Calculated properties

When a F interstitial neighboring a substitutional Se dopant in diamond cubic silicon (Fd-3m) (charge 0, spin 1/2, about Cs symmetry, nucleus: Si with 4 Si at 2.36 Å, 4.46 Å from the atom with the most spin, mean of 6 alike) is calculated with HSE06 (remark: probably depends on the cell's size; sensitive to the k-mesh; the isotropic part lacks core polarization), the ²⁹Si HFC A<sub>xx</sub> (principal value of smallest magnitude) is -19.1 MHz, the ²⁹Si A-tensor principal component of second-largest magnitude is -19.3 MHz and the largest-magnitude principal value of the ²⁹Si hyperfine tensor is -19.6 MHz.
When a H interstitial neighboring La substituting for Zr in zirconium silicate (I4<sub>1</sub>/amd) (charge +1, spin 1/2, about C1 symmetry, nucleus: Si with 4 O at 1.60 to 1.68 Å, 1.68 Å from the atom with the most spin) is calculated with HSE06 (remark: this charge is never the stable one; the isotropic part lacks core polarization), the ²⁹Si HFC A<sub>xx</sub> (principal value of smallest magnitude) is 17.1 MHz, the ²⁹Si A-tensor principal component of second-largest magnitude is 19.1 MHz and the largest-magnitude principal value of the ²⁹Si hyperfine tensor is 19.9 MHz.
When C on Si's site next to Hf on Si's site in β-Si3N4 (P63/m) (charge -1, spin 1/2, about Cs symmetry, nucleus: Si with 4 N at 1.69 to 1.73 Å, 2.68 Å from the atom with the most spin) is calculated with HSE06 (remark: the isotropic part lacks core polarization), the ²⁹Si HFC A<sub>xx</sub> (principal value of smallest magnitude) is -89.0 MHz, the ²⁹Si A-tensor principal component of second-largest magnitude is -89.1 MHz and the largest-magnitude principal value of the ²⁹Si hyperfine tensor is -106 MHz.
We ran HSE06 on vanadium substituting for Si neighboring Sc substituting for Si in 4H-silicon carbide (4H polytype, charge -1, spin 1/2, on the quasi-cubic site of Si and the quasi-cubic site of Si, about C1 symmetry, nucleus: Si with 4 C at 1.83 to 1.91 Å, 3.09 Å from the atom with the most spin) (remark: the isotropic part lacks core polarization) and found that its ²⁹Si HFC A<sub>xx</sub> (principal value of smallest magnitude) is -30.4 MHz, its ²⁹Si A-tensor principal component of second-largest magnitude is -30.8 MHz and its largest-magnitude principal value of the ²⁹Si hyperfine tensor is -35.8 MHz.